beta-carborundum, chromium atom occupying a silicon lattice site, charge +2, defect conc. 1E20 cm-3, w/o free-carrier scattering / r2SCAN + T-matrix and Boltzmann transport (remark: this method missed its lab check on dopants that give free carriers; the defect's scattering is probably a little low; may not be converged in the phonon mesh) / lattice thermal conductivity reduction at room temperature 44 % / excess thermal resistivity at room temperature 1.6 m K/kW
IGZO [R3m, rhombohedral], iron interstitial, ordered cell, q = +3, 5 unpaired spins, no phonon-electron scattering, n_def = 1e20 cm⁻³, isotropic average / r2SCAN + T-matrix and Boltzmann transport (remark: this method missed its lab check on dopants that give free carriers; the defect's scattering is probably a little low; leaves out scattering by the defect's spin or reorientation; the real, disordered material conducts heat much less well; probably a little high, from the phonon mesh) / lattice thermal conductivity reduction at room temperature 33 % / excess thermal resistivity at room temperature 20 m K/kW
cubic diamond (carbon), boron interstitial, charge -1, defect conc. 1E20 cm-3, w/o free-carrier scattering / PBEsol (partly with r2SCAN force constants) + T-matrix and Boltzmann transport (remark: the same calculation in r2SCAN missed its lab check on dopants that give free carriers; from a small supercell, whose images affect the defect strongly) / lattice thermal conductivity reduction at room temperature 65 % / excess thermal resistivity at room temperature 0.82 m K/kW